WF₆ bound to hydroxylated bixbyite-phase In₂O₃(111), areal density of bridging OH 3.4/nm², coverage 0.56 × 10¹⁴ cm⁻², molecular state by ωB97M-V//r2SCAN+rVV10 (remark: not checked against measurements; at best metastable, as a reacted form is lower in r2SCAN+rVV10; a bond of the surface opens) => adsorbate binding energy Eb (more negative = stronger binding) -2.07 eV
Si–C bond-breaking reaction of SiF₃-CH₂SiH₃ (a cluster modeling SiC or SiCO) with OH⁻ in water, 3 extra explicit H2O, [etchant] = 1 M, associative pathway by ωB97M-V/SMD//B3LYP-D4 (remark: this method missed its lab check; no saddle was found, so a constrained structure stands in for it) => electronic energy of the first transition state (Si–O bond formation with hydrogen transfer) with respect to the isolated reactants -21.0 kJ/mol
pair of neutral Br and Ru atoms in vacuum, lowest-lying state found, unrestricted orbitals by scalar-relativistic Hartree-Fock (remark: unlike r2SCAN's) => number of spin-up minus spin-down electrons with the atoms 1 Å apart 1, number of spin-up minus spin-down electrons with the atoms 1.3 Å apart 3, number of spin-up minus spin-down electrons with the atoms 1.4 Å apart 3, number of spin-up minus spin-down electrons with the atoms 2.2 Å apart 5
reduced-density amorphous InGaZnO₄ (ρ = 5.24 g cm⁻³), O atom (bonded to 1 In, 1 Ga and 1 Zn; 2.77 Å from the defect) at an O vacancy holding one H (charge +1; as H on metal; the missing O was bonded to 2 Ga and 2 Zn; nearest metals Ga at 1.8 Å, Ga at 1.9 Å, Zn at 2.6 Å, Zn at 3.3 Å and Zn at 3.6 Å) by LAK on r2SCAN geometries (remark: such values missed their lab check; a learned potential made the glass) => C_Q (e²qQ/h) of ¹⁷O 4.31 MHz
SiOBr⁺ formation from gas-phase Si(O)HBr (e⁻ + Si(O)HBr → SiOBr⁺ + H + 2e⁻) by PBE0-D3(BJ)//ωB97X-D3(BJ) (remark: not checked against measurements) => thermochemical threshold at 0 K 12.49 eV
pair of neutral Ga and W atoms in vacuum, μ < 0 if W is δ−, lowest-energy electronic solution found by scalar-relativistic r2SCAN => electric dipole moment at an internuclear distance of 0.35 Å -0.86 D, electric dipole moment at an internuclear distance of 0.4 Å 0.56 D, electric dipole moment at an internuclear distance of 0.45 Å 1.66 D, electric dipole moment at an internuclear distance of 0.5 Å 2.91 D, electric dipole moment at an internuclear distance of 0.6 Å 5.63 D, electric dipole moment at an internuclear distance of 0.7 Å 4.35 D
Al(111) with 3.6 I/nm² on the terrace, etch step *AlI + *I → AlI2(g) (the Al is an adatom, and takes I from the terrace), periodic surface cell, 1.10 nm² in area by r2SCAN+rVV10 (remark: another form of the site takes a further ligand with no barrier; the saddle may be that of another motion) => zero-point vibrational energy correction to the activation barrier 0.00 eV
amorphous SiOCN (hydrogen content 11 at.%, cell composition Si₄₀O₄₀N₁₈C₁₀H₁₄), reaction Si-N + H2O → Si-OH + H-N of one molecule with one Si-N bond, at one 1.68 Å bond picked for a low transition state, with the attacked Si bonded to 3 O and 1 N, and the leaving N to 1 H and 2 Si at angles of 118° and 125° to the bond, at the transition state by r2SCAN+rVV10 (remark: the glass is a bond-switching model; the attacked bond doesn't fully break) => wavenumber of the imaginary mode with the remaining glass immobilised 983 cm-1, Si–N distance (attacked atom to leaving atom) 1.83 Å, separation between the Si under attack and the incoming molecule's O 1.82 Å, separation of the migrating hydrogen from the molecule-derived oxygen 1.11 Å, N(leaving)–H(transferred) distance 1.46 Å
the gas-phase dissociative ionization e⁻ + AlH2(OSiH3) → AlH(OSiH3) + H⁺ + 2 e⁻ by ωB97M-V//ωB97X-D3(BJ) (remark: not checked against measurements) => thermochemical threshold at 0 K 17.10 eV
bare α-MoO3(010), ligand transfer O* + BF3 → O-BF2* + F*, which hands F to a top Mo atom (originally bonded to 6 O), 1.29 nm² cell by r2SCAN+rVV10 (remark: the slab may be too thin) => ΔZPE of adsorption before reaction 0.02 eV
2H-MoS₂ (P6₃/mmc, hexagonal), sulfur-site nitrogen, Δμi = 0 for all elements, relative to the elemental phases by r2SCAN+rVV10 with HSE06 band edges (remark: not checked against measurements) => formation energy for EF in the middle of the band gap 1.55 eV, stable charge state q at midgap EF -1 e
the reaction RhH(PF3)* → RhH* + PF3* on Rh(111) by harmonic transition-state theory on optB88-vdW//rev-vdW-DF2 (remark: the same calculation in rev-vdW-DF2 missed its lab check on barriers) => log10 of the reverse rate constant in s⁻¹ at 300 °C, per site at unit coverages 12.0
amorphous In-Ga-Zn oxide (In:Ga:Zn = 2:2:1), H atom (of a hydroxyl; nearest O at 0.992 and 1.65 Å; its O has In at 2.17 Å (which has 5 O), In at 2.30 Å (6 O), In at 2.52 Å (6 O)) at interstitial H (charge -1; as a hydroxyl; nearest metals In at 2.6 Å, Ga at 2.7 Å, In at 2.8 Å, In at 2.9 Å and In at 2.9 Å) by LAK on r2SCAN geometries (remark: such values missed their lab check, which had only other elements; a learned potential made the glass; the structure isn't a minimum in HSE06; metals trap two of the electrons, and in HSE06 such forms are almost never as stable as charge +1; includes a lasting rearrangement of the glass) => nuclear quadrupole coupling constant C_Q of ²H 0.205 MHz, η (EFG) 0.04
AlN with 33.3% cation-site In doping in the layered-hexagonal (h-BN-type) phase, layers held planar, in-plane lattice fixed to that of wurtzite (0001) at -3% biaxial strain, one Al₃₂In₁₆N₄₈ special quasirandom structure by HSE06 on r2SCAN+rVV10 geometries (remark: not checked against measurements) => ΔE relative to the wurtzite film 672.6 meV per formula unit
initially bare amorphous Al2O3, after replacing 7.2 O per nm² by 2 Cl each, 1.11 nm² cell by r2SCAN+rVV10 (remark: a rebuilt layer, which a real surface needn't reach; one patch of a glass that a learned potential made) => mean Bader charge of added Cl bonded to 2 Al -0.83 e, average Cl–Al bond length of added Cl bonded to 2 Al 2.322 Å
amorphous HfO₂ with 6.7×10¹⁴ OH/cm², reaction MoCl5 → MoCl4* + Cl* at a full inhibitor layer of (dimethylamino)trimethylsilane (bound by SiMe3(NMe2) + H* → SiC3H9* + C2H7N; 2.5 per nm²), less one molecule per cell,, cell footprint 1.19 nm², gas pressure set to 10 Pa by transition-state theory on r2SCAN+rVV10 (remark: not checked against measurements; one patch of a glass that a learned potential made; the product can fall back, so it assumes a further step that takes 1 s; with estimated vibrations) => log10 of the net rate per site in s⁻¹ at 250 °C, ignoring competing reactions -10.6, log10 of the net rate per site in s⁻¹ at 400 °C, ignoring competing reactions -8.0, log10 of the net rate per site in s⁻¹ at 550 °C, ignoring competing reactions -8.0
the gas-phase reaction BH3 → BH2 + H by PBE0-D3(BJ) => initial-state B-H bond length for the ligand that is lost 1.193 Å, total bond order to the leaving ligand (Wiberg-Mayer analysis) 1.00, relaxed force constant of the bond that breaks 381 N/m, Bader charge of the leaving ligand in the reactant -0.63 e, bond snapping energy (electronic, unrelaxed fragments) 451 kJ/mol
gas-phase dissociation ScMe3 → ScMe2 + CH3 by CCSD(T)//ωB97X-D3(BJ) (remark: not checked against measurements) => bond dissociation energy (BDE) at 0 K 3.03 eV
wurtzite AlN co-doped with Mg (25% of cation sites) and Ta (12.5% of cation sites), (0001) film with εxx = εyy = +2% in the film plane, one Al₃₀Mg₁₂Ta₆N₄₈ SQS supercell, all dipoles reversed together via the layered hexagonal structure by PBEsol (remark: not checked against measurements) => ferroelectric switching energy barrier 78.1 meV per formula unit, end-point energy difference of the switching path (final minus initial) at fixed dopant arrangement -0.8 meV per formula unit, switched charge density along c divided by two (Ps) 107.7 μC/cm²
CaF2-type NiSi₂, nickel-site vacancy by PBEsol (remark: not checked against measurements) => change in defect formation energy at -1.5% volumetric strain under hydrostatic deformation -94 meV, change in defect formation energy at +1.5% volumetric strain under hydrostatic deformation 83 meV, strain-induced change in formation energy, (001) biaxial strain of -2% -106 meV, strain-induced change in formation energy, (001) biaxial strain of +2% 66 meV, ΔE^f (σ ∥ [100], ε = -1%) -11 meV, ΔE^f (σ ∥ [100], ε = +1%) 8 meV
Ti₂Sn₃ (Cmce, orthorhombic), at the r2SCAN equilibrium geometry, lattice constants ordered a < c < b by LAK => ρ₀λ product along a (constant mean free path approximation) 34.2 ×10⁻¹⁶ Ω m², product of bulk resistivity and electron mean free path for current along b, with constant mean free path 55.2 ×10⁻¹⁶ Ω m², resistivity–mean free path product for transport along c, constant-λ approximation 25.0 ×10⁻¹⁶ Ω m², resistivity scaling figure of merit ρλ (constant-λ approximation, from orientation-averaged σ) 34.3 ×10⁻¹⁶ Ω m²
pair of neutral Ne and Ta atoms in vacuum, putative electronic ground state by scalar-relativistic r2SCAN => highest occupied one-electron energy level at an internuclear separation of 2 Å -4.20 eV, highest occupied one-electron energy level at an internuclear separation of 2.2 Å -4.29 eV, highest occupied one-electron energy level at an internuclear separation of 2.4 Å -4.38 eV, highest occupied one-electron energy level at an internuclear separation of 2.6 Å -4.47 eV, highest occupied one-electron energy level at an internuclear separation of 2.8 Å -4.54 eV, highest occupied one-electron energy level at an internuclear separation of 3 Å -4.59 eV
hydroxylated wurtzite ZnO(0001), with 5.6 bridging OH per nm², surface Zn atom (bonded to 3 O, and to F of the adsorbate; 1.2 Å below the adsorbate-free surface's top heavy atom) beside reacted HF (split into F (on Zn) and H (on O)), coverage 0.92 per nm² by HSE06 ΔSCF on r2SCAN+rVV10 geometries (remark: its lab check passed, but had no case like this; the slab has an unscreened polarization field; the slab's own field lowers the top's lines by roughly 0.2 eV against the substrate's; other products may be lower) => ΔEB(Zn 2p3/2) relative to the substrate line 0.27 eV
amorphous In-Ga-Zn oxide (In:Ga:Zn = 10:1:1), O atom (bonded to 3 In and 1 Zn; 2.84 Å from the defect) at interstitial H (charge +1; as a hydroxyl; nearest metals Zn at 2.4 Å, In at 2.6 Å, Ga at 2.6 Å, In at 2.7 Å and In at 2.8 Å) by r2SCAN (remark: not checked against measurements; a learned potential made the glass; without the cell's charged background, about 0.2 eV higher per unit of positive charge; with the core hole its sign may differ) => initial-state O 1s core-level binding energy shift relative to the O average in the defect-free film 0.20 eV, defect-induced initial-state shift in the O 1s binding energy of the same atom 0.04 eV
aqueous half-reaction [CeF6]²⁻ + e⁻ ⇌ [CeF6]³⁻ by ωB97M-V/C-PCM//B3LYP-D4 with no outer waters and a literature proton hydration energy (remark: the same calculation in ωB97M-V/SMD missed its lab check) => standard electrode potential vs SHE -0.31 V
complex of chlorine with a Ge dangling bond (back-bonded to 2 Ge + 1 O) in the near-interface region of Al₂O₃ on Ge(001), d = 0.8 Å into Ge, interface 1: upper Ge(001)/Al₂O₃ by r2SCAN (remark: one site in one model; shallow levels aren't counted; a lower structure may be missing) => stable charge state throughout the Ge band gap 0.00 e
clean TiN(100) surface, C atom (bonded to 3 H and Pt; one of 3 alike) of intact adsorbed Pt(MeCp)Me3, at a coverage of 0.86/nm² by RPBE ΔSCF on r2SCAN+rVV10 geometries (remark: its lab check passed, but had no case like this; partly dissociated, with a bond stretched by over 18%) => binding energy of the C 1s photoemission line (zero at the Fermi level, calibrated using one measured line) 283.94 eV
CuAl2 (I4/mcm), Cl migration by the interstitial mechanism by r2SCAN (remark: not checked against measurements) => 3D migration energy barrier Em without zero-point correction 2.05 eV, 3D migration energy barrier Em with zero-point correction 2.03 eV
Al-site Cl at the coincidence interface of NiAl(110) on O-terminated α-quartz SiO$_{2}$(0001), substitutional on Al (0.8 Å from the interface plane, one solute per 1.74 nm²), 15:8 commensurate cells, misorientation 30°, SiO$_{2}$ strains 2.9% and 0.8% by r2SCAN (remark: not checked against measurements; an idealized interface, with no sites tried inside the SiO2; the partner has distorted; the solute has traded sites with a host atom; the solute relaxes over 1 Å off that site) => solute segregation energy, referenced to a substitutional site in bulk NiAl (negative values favour segregation) -4.68 eV
(101)[010] symmetric tilt GB in C11b-structure MoSi₂ by r2SCAN + Landauer transport (remark: this method missed its lab check on pure metals' clean boundaries; sensitive to the cell, as the crystal has few channels; may not be converged) => specific resistance (resistance × area) 3.01 fΩ m², mean reflection coefficient for electrons 27.5 %, area-normalised Landauer conductance, G/A 0.09152 ×10¹⁵ S/m²
gaseous Ga(acac)2, name: bis(acetylacetonato)gallium by B2GP-PLYP-D3(BJ)//ωB97X-D3(BJ) (remark: not checked against measurements) => VIE 4.80 eV, adiabatic ionisation potential (AIP) 4.44 eV, adiabatic EA (anion rearranges during geometry optimization) 1.78 eV, E(neutral) − E(anion) at the rearranged anion geometry 3.67 eV
gaseous WOI2, name: diiodooxotungsten by ωB97X-D3(BJ) => interatomic distance d(W-O) 1.670 Å, r(W-I) (center to ligand) 2.587 Å, I-W-I bond angle 124 deg, I-W-O bond angle 118 deg